formula; symmetry; case; theory; remark; result
hexagonal gallium nitride GaN; P6_3mc, hexagonal; H occupying an interstitial site at the IDB* polarity inversion boundary parallel to (10-10), charge state +1; HSE06 on r2SCAN geometries; not checked against measurements; segregation energy at the lowest-energy site in the fault (negative = bound) -0.544 eV
amorphous In-Ga-O with In:Ga = 3:1; -; "O atom (bonded to 4 In; 3.02 Å from the defect) at an O vacancy (charge 0; the missing O was bonded to 3 In; nearest metals In at 1.7 Å, In at 2.0 Å, In at 2.1 Å, In at 3.7 Å and In at 3.7 Å)"; LAK on r2SCAN geometries; "such values missed their lab check; a learned potential made the glass; the structure isn't a minimum in HSE06; it may ionize in a larger cell; the sign means little, as η is near 1"; nuclear quadrupole coupling constant C_Q of ¹⁷O 1.98 MHz
SiC on Si-terminated CoSi2(111); -; -; optB88-vdW//rev-vdW-DF2; the same calculation in rev-vdW-DF2 missed its lab check; E_f [CH4(g)/SiH4(g)/H2(g) reference] 2.26 eV
tetragonal (P42/nmc) ZrO2 with La on 3.12% of the cation sites and Nb on 3.12% of the cation sites; -; stress-free, one quasi-random Zr30LaNbO64 cell; GGA-PBEsol; not checked against measurements; "shortest axis of the pseudocubic unit cell 5.082 angstrom; pseudocubic lattice parameter bpc, with apc ≤ bpc ≤ cpc 5.090 angstrom; largest pseudocubic lattice parameter 5.198 angstrom"
anatase polymorph of TiO2 doped substitutionally with 1 Al (for Ti) and interstitially with 1 H per 8 formula units; -; energetically preferred among sampled configurations, mechanically free, P1 structure, axes a ≤ b of the anatase parent cell; DFT-LDA; "not checked against measurements; includes local shifts around the defects"; "mean Ti polar displacement along the a axis 0.019 angstrom; mean polar off-centring of titanium along the b axis 0.015 angstrom; average Ti polar off-centering along c 0.030 angstrom; ionic polarization P_ion (nominal charges) 4.6 μC/cm²"
tetragonal (P42/nmc) HfO2 co-doped with Al on 6.25% and Sc on 6.25% of the cation sites, with compensating vacancies on 3.12% of the O sites; -; stress-free, Hf28Al2Sc2O62 SQS supercell, one configuration; DFT-LDA; "not checked against measurements; the tetragonal cell is distorted, and is tetragonal only on average"; one third of the trace of the optical dielectric tensor 5.02
quartz (SiO2); P3_221, trigonal; V_Si-Sn_Si, charge 0, atom: Sn with 4 O at 1.91 to 2.02 Å, part of the defect; r2SCAN meta-GGA; -; ground-state q_Bader(Sn) 2.54 e
the reaction CHNH2* → CHNH* + H* on Al/Sc-terminated Al3Sc(111); -; -; harmonic transition-state theory on optB88-vdW//rev-vdW-DF2; the same calculation in rev-vdW-DF2 missed its lab check on barriers; "log10(kf/s⁻¹) at 200 °C 2.5; log10(kf/s⁻¹) at 300 °C 4.4; log10(kf/s⁻¹) at 400 °C 5.7; 300 °C reverse rate constant per site at unit coverages, log10(k/s⁻¹) 0.8"
Sr-doped monoclinic ZrO2 (P21/c) with Sr on 3.12% of cation sites and charge-compensating vacancies on 1.56% of O sites; -; -3% biaxial strain relative to the polar phase's (001) plane, lowest-energy orientation for this phase, one Zr31SrO63 SQS cell; r2SCAN meta-GGA; not checked against measurements; energy relative to the polar orthorhombic Pca2_1 film -27.6 meV per formula unit
bare Cu(111); -; "reaction Ta(NMe2)5 → Ta(NMe2)4* + NMe2* (Ta(NMe2)5 = pentakis(dimethylamido)tantalum) at a full inhibitor layer of acetylacetone (enol) (bound by Hacac → C5H7O2* + ½ H2; 2.7 per nm²), 1.48 nm² cell"; r2SCAN+rVV10; "not checked against measurements; a product has no bond to the surface, and might desorb; the inhibitors move aside, over an unknown barrier"; reaction energy from the separated reactants to the adsorbed products 1.02 eV
a-InGaZnO4 at a low density of 5.24 g/cm³; -; "O atom (bonded to 2 In and 1 Ga; to 1 In, 1 Ga and 1 Zn without the defect; 3.64 Å from the defect) at interstitial H (charge -1; as a hydroxyl; nearest metals Zn at 2.5 Å, Ga at 2.7 Å, In at 2.9 Å, Ga at 3.3 Å and Ga at 3.6 Å)"; LAK on r2SCAN geometries; "such values missed their lab check; a learned potential made the glass; metals trap two of the electrons, and in HSE06 such forms are almost never as stable as charge +1; includes a lasting rearrangement of the glass; the sign means little, as η is near 1"; nuclear quadrupole coupling constant C_Q of ¹⁷O -3.76 MHz
amorphous oxide with a metal composition of In:Ga:Zn = 3:1:2; -; O atom (bonded to 2 Ga and 1 Zn at 1.83 to 1.94 Å) (the higher in coupling of 2 such), non-defective cell, melt-quench realization 4; r2SCAN with semicore states; "such values missed their lab check; a learned potential made the glass"; nuclear quadrupole coupling constant C_Q of ¹⁷O 5.63 MHz
H interstitial in 4:2:3 (In:Ga:Zn) amorphous In-Ga-Zn oxide; -; sample #3, 168 atoms; HISS + transition-state theory with r2SCAN prefactors; "a learned potential made the glass; the activation energy is too high, to judge by measurements; corrected for the glass's own relaxation"; "log10 D (cm²/s) at 100 °C, q = +1 -19.9; log10 D (cm²/s) at 200 °C, q = +1 -15.9; log10 D (cm²/s) at 300 °C, q = +1 -13.3; log10 D (cm²/s) at 400 °C, q = +1 -11.4"
amorphous HfO2 with 6.7 OH per nm²; -; "reaction O-H* + Hf(OtBu)4 → O-Hf(OtBu)3* + tBuOH (Hf(OtBu)4 = tetrakis(tert-butoxo)hafnium) at a full inhibitor layer of butanethiol (bound by BuSH + OH* → C4H9S* + H2O; 3.3 per nm²), less one molecule per cell,, 1.19 nm² cell, gas at 10 Pa"; transition-state theory on r2SCAN+rVV10; "not checked against measurements; an unconfirmed saddle; crowded by its periodic images; one patch of a glass that a learned potential made; the separated products may be too high; with estimated vibrations"; "log10 of the site-normalised net rate (s⁻¹) at 150 °C, parallel reactions not considered 2.0; log10 of the site-normalised net rate (s⁻¹) at 250 °C, parallel reactions not considered 0.3; log10 of the site-normalised net rate (s⁻¹) at 350 °C, parallel reactions not considered -0.8"
F-covered Si0.5Ge0.5(100) surface (2×1, 1 F on each dimer atom); -; etch step (*Ge)2(*GeF)SiF + HF(g) → (*Ge)(*GeF)SiF2 + *GeH (HF breaking the Si-Ge back bond), Si site, starting coordination 1 F (1.59 Å) + 3 Ge (2.38, 2.38, 2.46 Å), rupture of the 2.38 Å bond, lateral cell area 1.22 nm²; HSE06-D3(BJ)//r2SCAN+rVV10 with a ωB97M-V cluster correction; "not checked against measurements; one random arrangement of the alloy"; "pre-reaction adsorption energy (negative = favorable) -0.52 eV; ΔE (separated reactants → product) -0.73 eV"
Hf0.5Zr0.5O2 (Pca2₁) doped with Ti at 6.25% of the cation sublattice; -; film orientation (001), biaxial strain -2%, alloy model: one Hf15Zr15Ti2O64 SQS, domain state: single, tensor axes: 1 = long axis, 3 = P direction from the fluorite reference; DFT-LDA; not checked against measurements; d33,f (clamped film, out-of-plane) -2.36 pm/V
Si dangling bond (backed by two N and one O) with added H near the interface of SiO2 on Si3N4; -; 0.7 Å into the a-Si3N4 from interface 2; HISS; "one site in one model; shallow levels aren't counted; a lower structure may be missing"; equilibrium charge state over the entire bandgap of amorphous Si3N4 0.00 e
fluorinated wurtzite ZnO(10-10) with 11.9 F/nm²; -; reaction Zn(NMe2)* + F* + HNMe2(g) → Zn(NMe2)2* + HF(g) at a top Zn atom (originally bonded to 4 F and 1 O), 1.34 nm² surface cell; r2SCAN+rVV10; "not checked against measurements; the last uptake includes an O atom's return to its site; the surface is metastable, as it has a lower form"; ΔE of ligand uptake 0.47 eV
gas-phase dissociation LaCl2(SMe)⁺ (rearranged) → LaCl2⁺ + SMe; -; -; ωB97M-V//ωB97X-D3(BJ); not checked against measurements; D(0 K) 1.34 eV
amorphous In-Ga-O with In:Ga = 1:1; -; "In atom (bonded to 5 O; 2.95 Å from the defect) at interstitial H (charge -1; as H on metal; nearest metals Ga at 1.6 Å, In at 1.9 Å, Ga at 2.7 Å, In at 2.9 Å and Ga at 3.0 Å)"; LAK on r2SCAN geometries; "such values missed their lab check, which had only other elements; a learned potential made the glass; usually not the lowest form at this charge"; C_Q (e²qQ/h) of ¹¹⁵In -173 MHz
gas-phase reaction Zn(NHMe)2 → ZnH(NHMe) + HN=CH2; -; -; ωB97M-V//PBE0-D3(BJ); not checked against measurements; "ΔH_298K for the reaction 105.4 kJ/mol; ΔrG (298 K, 1 bar) 60 kJ/mol; ΔrG (500 K, 1 bar) 27 kJ/mol; ΔrG (700 K, 1 bar) -5 kJ/mol"
4H-SiC; P6_3mc, hexagonal; Co_Si defect, hexagonal Si site, spin moment 0 μB in charge state +1 and 1 μB in charge state 0; HISS; -; "offset ΔQ of the potential energy curve minima for charge states +1 and 0 0.80 amu^½ Å; maximum atomic displacement between charge states +1 and 0 0.06 angstrom"
monoclinic (P21/c) HfO2 with Gd on 12.5% of the cation sites and compensating vacancies on 3.12% of the O sites; -; clamped to the polar phase's (001) plane at +2% biaxial strain, in its own lowest orientation, one quasi-random Hf28Gd4O62 cell; DFT-LDA; not checked against measurements; "mean static dielectric constant at fixed strain 17.4; out-of-plane static dielectric constant at constant strain, long and twofold axes lying in the film plane 19.5; one third of the trace of the optical dielectric tensor 4.86; smallest principal component of the clamped static dielectric tensor 15.1; middle principal static relative permittivity at fixed strain 17.6; largest principal static dielectric constant at fixed strain 19.5"
antipolar orthorhombic (Pbca) Hf0.5Zr0.5O2 with Yb on 6.25% of the cation sites and compensating vacancies on 1.56% of the O sites; -; stress-free, one quasi-random Hf15Zr15Yb2O63 cell; HSE06 on r2SCAN+rVV10 geometries; not checked against measurements; ΔE vs. Pca2_1 -7.2 meV per formula unit
dissociation step Mo(PF3)5(a) → Mo(PF3)4(a) + PF3(a) on the Si-terminated (10-11) slab of hexagonal MoSi2; -; -; r2SCAN+rVV10//rev-vdW-DF2; this method puts whole depositions too far uphill; ΔrE for separately adsorbed species -0.86 eV
reaction Rh(acac)(CO)2* + H* → Rh(CO)2* + Hacac* on Al/Rh-terminated RhAl(110); -; Hacac: acetylacetone (enol), acac: acetylacetonate; harmonic transition-state theory on rev-vdW-DF2; "this method missed its lab check on barriers; the saddle is only one stage's, and another may be higher; DFT didn't follow the whole path"; "log₁₀(k1/s⁻¹), forward step, per site with θ = 1 for each adsorbed reactant, T = 200 °C -0.7; log₁₀(k1/s⁻¹), forward step, per site with θ = 1 for each adsorbed reactant, T = 300 °C 2.0; log₁₀(k1/s⁻¹), forward step, per site with θ = 1 for each adsorbed reactant, T = 400 °C 4.0; 300 °C reverse rate constant per site at unit coverages, log10(k/s⁻¹) 2.1"
substitutional P on the Ta site in amorphous TaN; -; sample mean, one value per site; r2SCAN meta-GGA; "not checked against measurements; a learned potential made the glass"; substitutional defect formation energy (bulk P and bulk Ta reservoirs) 2.68 eV
gaseous SiF(NMe2)3; -; name: tris(dimethylamino)fluorosilane; ωB97M-V//ωB97X-D3(BJ); not checked against measurements; "IP_vert 8.39 eV; adiabatic IP 7.61 eV"
cubic Ta; Im-3m, cubic; interstitial oxygen diffusion, P_H2O = P_H2 = 1 bar, hypothetical dilute solution with compound formation suppressed; r2SCAN+rVV10 + harmonic transition-state theory on rescaled r2SCAN geometries and vibrations; "the same calculation in r2SCAN missed its lab check on diffusivities; beyond the dilute limit, so only a formal value"; "log10 permeability in atoms/(m·s) at 100 °C 32.6; log10 permeability in atoms/(m·s) at 400 °C 27.1; log10 permeability in atoms/(m·s) at 800 °C 24.8"
gaseous InMe(NH2)2⁺; -; doublet, cation of: diamido(methyl)indium; ωB97X-D3(BJ); a structure keeps a stray imaginary mode; zero point energy (ZPE) 2.294 eV
monoclinic ZrO2; -; La_Zr defect, charge +2, spin 3/2, about C1 symmetry, nucleus: Zr with 7 O at 2.01 to 2.35 Å, 6.66 Å from the atom with the most spin; r2SCAN on HSE06 geometries; "a lower, rearranged state exists; the isotropic part lacks core polarization; in a test radical the isotropic part was over 25% off the all-electron value"; ⁹¹Zr anisotropic hyperfine coupling constant b (A∥ = a + 2b) -0.47 MHz
cubic W; Im-3m, cubic; free-standing (110) slab, 0.45 nm thick,, 2 ML thick; PBEsol on rescaled r2SCAN geometries; -; N(EF) 0.962 states/(eV atom)